First-principles data

trigonal LaFeTeO6 (P312, no. 149) / r2SCAN+U / magnetic moment: 0.00 μ_B/atom
orthorhombic Ag2CdSiSeS3 (Pmn21, no. 31) / r²SCAN / magnetic moment: 0.00 μ_B/atom
tetragonal CsTl2NbS4 (I-42m, no. 121) / r2SCAN+rVV10 / magnetic moment: 0.00 μ_B/atom
monoclinic La2CuSi2 (C2/m, no. 12) / r²SCAN (remark: the magnetic order is undecided) / magnetic moment: 0.12 μ_B/atom
Bi3Te4 (R-3m) / optB86b-vdW / magnetic moment: 0.00 μ_B/atom
Tl2Zr3S6 (C2/m) / r²SCAN / magnetic moment: 0.00 μ_B/atom
Cu2HgSiTe2Se2 (C2) / HSE / magnetic moment: 0.00 μ_B/atom
tetragonal NdPt2Zn9 (I41/amd, no. 141) / r²SCAN (remark: 4f moments left out) / magnetic moment: 0.00 μ_B/atom